Simulation summary

According to r2SCAN meta-GGA, a Ga atom (bonded to 4 O; 3.95 Å from the defect) at an O vacancy (charge +2; the missing O was bonded to 1 In, 1 Ga and 2 Zn; nearest metals In at 2.2 Å, Zn at 2.3 Å, Ga at 2.5 Å, Zn at 2.6 Å and In at 3.6 Å) in a-In–Ga–Zn–O with cation ratio In:Ga:Zn = 3:2:1 (remark: not checked against measurements; a learned potential made the glass; includes a lasting rearrangement of the glass; without the cell's charged background, about 0.2 eV higher per unit of positive charge; with the core hole its sign may differ) has an initial-state Ga 1s binding-energy shift (relative to its element's mean in the defect-free film) of 0.48 eV and an initial-state Ga 1s binding-energy shift (relative to the same atom without the defect) of 0.27 eV.
At the r²SCAN ΔSCF on HSE06 geometries level, an O atom (bonded to 2 Al at 1.70 to 1.76 Å with an angle of 145°; 4.4 Å from the defect's centre; 5.5 Å into the amorphous Al2O3 from the other interface) at an O vacancy (charge 0; 4.2 Å into the amorphous Al2O3 from the interface) in a stack of bilayer of a-HfO2 on top of a-Al2O3 (remark: atoms' shifts narrowly missed their lab check; one small model of the interface; not converged with the cell's size) shows a core-level O 1s binding-energy shift (relative to the mean line inside the amorphous Al2O3 without the defect) of -0.71 eV.